Calculated properties

the reaction IrH(PF3)4* → IrH(PF3)3* + PF3* on Ir(111) precovered with 5.6 NH per nm², 1.61 nm² cell by harmonic transition-state theory on r2SCAN+rVV10//rev-vdW-DF2 (remark: the same calculation in rev-vdW-DF2 missed its lab check on clean surfaces' barriers; the layer has a lower arrangement that the search missed; the barrier may be too high, as the path starts above the reactants' lowest state; the layer rearranges into a higher form than its reference, and a lower one may exist; the search may have missed a lower arrangement of the layer; a lower path, on which other bonds change too, may exist; only an estimate, as no saddle converged; may be too fast, as any rise to the separated fragments isn't counted) -> log10 of the forward rate constant in s⁻¹ at 200 °C 7.0, log10 of the forward rate constant in s⁻¹ at 300 °C 7.7, log10 of the forward rate constant in s⁻¹ at 400 °C 8.2, log10(reaction probability per collision from the gas) at 300 °C, site blocking by the layer ignored -1.7
α-cristobalite SiO2(101) surface with 4.9 single silanol groups per nm², C atom (in C6H18N3Zr; bonded to 3 H and C; one of 2 alike) of the adsorbed product of the step O-Zr(NEtMe)3* + NH3 → O-Zr(NH2)(NEtMe)2* + HNEtMe (earlier: Zr(NEtMe)4 binds at O-H and loses NEtMe as HNEtMe), coverage 0.61 × 10¹⁴ cm⁻² by HSE06 ΔSCF on r2SCAN+rVV10 geometries (remark: its lab check passed, but had no case like this; the product may have lower forms) -> C 1s BE (vs. E_vac of the adsorbate-free surface, one-point calibration to experiment) 289.81 eV
N vacancy near the interface of SiO2 on Si3N4 (model 2), 2.2 Å from interface 2 in a-Si3N4, coordinated by 3 Si by TASK (remark: one site in one model; one charge is only metastable; the glass itself may hold the carrier; not converged with the cell's size; the same calculation in HSE06 missed its lab check) -> defect level (+2/+1) above EV of a-Si3N4 -0.18 eV
interstitial Ni in porous organosilicate glass (SiCOH) (methyl:Si ratio 2:3), charge state -1, EF at midgap, averaged over the lowest-energy site of each cell by PBEsol on r2SCAN geometries (remark: not checked against measurements; the glass is a bond-switching model; an electronic state is unsure) -> heat of solution relative to bulk Ni 5.42 eV, solution energy with a gas-phase Ni atom as reference -0.04 eV
Al2O3 on Ge(001), Ge atom (bonded to 1 O at 1.84 Å and 3 Ge at 2.49 to 2.55 Å; 0.0 Å from the defect's centre; 0.3 Å into the Ge from the interface) at a Ge dangling bond (backed by three Ge) (charge +1; 0.3 Å into the Ge from the interface) in a stack by DFT-HSE06 (remark: one small model of the interface; includes a wider rearrangement of the stack) -> q_Ge (IAO, ground state) 0.55 e
amorphous Ga-Zn oxide (Ga:Zn = 5:1), O atom (bonded to 2 Ga and 1 Zn; 2.69 Å from the defect) at an O vacancy holding one H (charge +1; as H on metal; the missing O was bonded to 2 Ga and 1 Zn; nearest metals Ga at 1.6 Å, Zn at 2.3 Å, Ga at 2.8 Å, Ga at 2.8 Å and Ga at 3.2 Å) by LAK on r2SCAN geometries (remark: such values missed their lab check; a learned potential made the glass) -> C_Q(¹⁷O) 4.50 MHz
amorphous GaZnO_x (Ga/Zn = 2/1), Zn atom (bonded to 4 O; 3.34 Å from the defect) at an O vacancy with two H 3.4 and 5.8 Å away (charge +2; as one H on metal and a hydroxyl; the missing O was bonded to 2 Ga and 1 Zn; the metals nearest to the vacant site are Ga at 1.7 Å, Ga at 2.0 Å, Zn at 2.2 Å, Ga at 3.3 Å and Zn at 3.4 Å) by HSE06 on r2SCAN geometries (remark: such values missed their lab check; a learned potential made the glass; includes a lasting rearrangement of the glass) -> C_Q(⁶⁷Zn) -14.1 MHz
Al (Fm-3m, no. 225), interstitial oxygen atom neighboring a single vacancy by DFT-r2SCAN (remark: not checked against measurements) -> defect formation energy relative to the lowest-energy O site 0.56 eV
a-HfO2 with 6.7 surface OH sites per nm², band of the symmetric Hf-O stretch of OH bonded to two Hf (mixed with the Hf-O stretch of OH bonded to Hf; one mode per cell) at the reacting site before the step O-H* + MoO2Cl2 → O-MoO2Cl* + HCl, 1.2 nm² supercell by r2SCAN+rVV10 (remark: one small patch, and a learned potential made the glass; less sure, as it couples to atoms that were held) -> assigned motion's contribution to the vibrational band 50 %
Ge, antimony-vacancy complex, at the measured lattice, charge -2, spin 1/2, about Cs symmetry, nucleus: Ge with 4 Ge at 2.45 to 2.46 Å, 4.28 Å from the atom with the most spin, mean of 2 alike by r2SCAN on HSE06 geometries (remark: probably depends on the cell's size; the isotropic part lacks core polarization) -> ⁷³Ge Fermi contact hyperfine interaction -3.77 MHz, ⁷³Ge dipolar hyperfine constant T (A∥ = a_iso + 2T) -1.16 MHz
a-InGaZnO4 with 6.9 surface OH sites per nm², loss peak (mostly the O-H stretch of weakly hydrogen-bonded OH bonded to two Zn; the higher in wavenumber of 2 such) in the infrared difference spectrum (after less before, reacting groups only, field normal to the surface, 20 cm-1 line width) of the step O-MoO2Cl* + H2O → O-MoO2(OH)* + HCl (earlier: MoO2Cl2 binds at O-H and loses Cl as HCl), 1.2 nm² supercell by r2SCAN+rVV10 (remark: not checked against measurements; one small patch, and a learned potential made the glass; the product may have lower forms) -> IR intensity loss per cell (equivalent single line of the same peak height) 13 km/mol
amorphous In-Ga-Zn-O (In:Ga:Zn = 2:3:1), O atom (neighbours Ga at 1.87 Å (which has 4 O), Zn at 2.06 Å (5 O), In at 2.15 Å (4 O), Zn at 2.34 Å (3 O); 2.36 Å from the defect) at an O vacancy with one H 2.9 Å away (charge -1; as H on metal; the missing O was bonded to 2 In and 2 Ga; the metals nearest to the vacant site are Zn at 0.9 Å, In at 2.2 Å, In at 2.4 Å, Ga at 2.6 Å and Zn at 3.4 Å) by LAK ΔSCF on r2SCAN geometries (remark: not checked against measurements; a learned potential made the glass; metals trap two of the electrons, and in HSE06 such forms are almost never as stable as charge +1; without the cell's charged background, about 0.2 eV higher per unit of positive charge) -> ΔEB(O 1s) with respect to the pristine-film O average 0.05 eV
cubic Y2O3, tin-on-yttrium substitution, charge 0, spin 1/2, on the Y site with 6 O at a mean 2.28 Å, about S6 symmetry, nucleus: Y with 6 O at 2.25 to 2.33 Å, 3.51 Å from the atom with the most spin, mean of 6 alike by PBEsol on HSE06 geometries (remark: this charge is never the stable one; the isotropic part lacks core polarization) -> isotropic hyperfine constant a of yttrium-89 -3.53 MHz, axial component b of the ⁸⁹Y hyperfine tensor (where A∥ = a + 2b) -0.10 MHz
tetragonal GeO2, aluminum-on-germanium substitution neighboring an oxygen-site vacancy, charge 0, spin 1/2, about C2v symmetry, nucleus: Ge with 5 O at 1.83 to 1.90 Å, with the most spin, mean of 2 alike by DFT-HSE06 (remark: this charge is never the stable one; the isotropic part lacks core polarization) -> principal HFCC A(⁷³Ge), smallest in magnitude -206 MHz, principal HFCC A(⁷³Ge), intermediate in magnitude -206 MHz, principal component of A(⁷³Ge) with the largest absolute value -227 MHz
Si, substitutional selenium atom neighboring a substitutional tin atom, N↑ − N↓ equivalent to 1 μB at q = +1 and 0 μB at q = 0 by DFT-HSE06 (remark: such barriers missed their lab check, and real ones can be far lower) -> Marcus barrier height for electron trapping at the defect with charge +1 0.42 eV
a free-standing (100) film of 6 cation layers cut from polar orthorhombic (Pca21) Hf0.5Zr0.5O2, polar axis c, Hf and Zr in alternate planes, with 1 HCl taken up on each face per 26 Å² cell by LDA on r2SCAN+rVV10 geometries (remark: not checked against measurements; the bare film is only metastable) -> average adsorption energy E_ads per HCl molecule, referenced to the clean slab (negative if favourable) -2.106 eV